DFT results

LaPd₄Sn₆ (I-42m) was studied in HSE06, where its density of states within about 0.4 eV of the Fermi energy equals 0.406 states/eV per atom.

Sr₆AlGa₃As₈ (P1) was studied in PET-OMAD-S+D3(BJ) (machine-learned potential), where its isotropic shear modulus μ (Hill approximation) equals 28.23 GPa, its modulus of elasticity (Hill average) equals 71.17 GPa, its Γ-point frequency of the computational cell's topmost phonon branch equals 339.5 cm⁻¹, its ΔH_mix relative to Sr₃Ga₂As₄ (C2/c) and Sr₃Al₂As₄ (C2/c) equals -0.427 meV/atom, its Voigt-Reuss-Hill Poisson ratio ν_VRH equals 0.261 and its polycrystalline longitudinal sound velocity equals 4.181 km s⁻¹.